Simulation summary

When Zn6KS6Cl (space group No. 31) is calculated with HSE06, the calculated least direct gap is 3.39 eV.